DFT results

formula, case, method, remark, isotropic ¹⁷⁷Hf hyperfine coupling a [MHz], axial ¹⁷⁷Hf hyperfine coupling b (A∥ = a + 2b) [MHz]
baddeleyite-type HfO₂, "pair made of Sc on the Hf site and F on the O site (Sc(Hf)–F(O)), charge -1, spin 1/2, on the O site with 3 Hf at a mean 2.08 Å, about C1 symmetry, nucleus: Hf with 7 O at 2.07 to 2.24 Å, 3.22 Å from the atom with the most spin", r²SCAN on HSE06 geometries, "hardly checked against measurements for such a metal; the orbital term is left out, and may be large; the isotropic part lacks core polarization", -25.1, 4.88